B3LYP-D4/C-PCM gives the third TS in the Ta-O bond-breaking reaction between HF2⁻(aq) and the Ta2O5 model cluster TaO(OH)2-OTaO(OH)2 (6 further explicit waters, etchant at 1 mol/L, a path on which the metal first binds the new group; at this point: H transfer) a Ta–O_LG distance (LG: leaving group) of 2.037 angstrom and a magnitude of the imaginary vibrational frequency of 794 1/cm. ωB97X-D3(BJ) gives the product complex for the gas-phase protonolysis reaction TaH2(CH3O)3 + H2 → TaH3(CH3O)2 + CH3OH (multiplicity: singlet) a r_Ta–O (bond cleaved in the reaction) of 2.36 angstrom, a Mayer bond order (MBO) of the Ta–O bond cleaved during the reaction of 0.28, an internuclear distance R(H-H) of the bond that undergoes scission of 2.12 angstrom, a Mayer bond order of the H-H bond cleaved in the reaction of 0.00, a r(Ta–H) for the bond made in the reaction of 1.80 angstrom and a Mayer bond index of the Ta-H bond that the reaction creates of 0.97. ωB97X-D3(BJ) predicts that the gas-phase protolysis TaH3Cp2 + CH3CH2OH → TaH2(CH3CH2O)Cp2 + H2 has a length of the newly formed Ta–O bond in the first product of 2.02 angstrom, a Mayer bond index for the Ta-O bond formed in the first product of 0.90, a Hirshfeld charge of Ta in the first product of 0.41 e, a H–H bond distance (new bond, second product) of 0.76 angstrom and an order of the new H–H bond in the second reaction product from Mayer analysis of 1.00.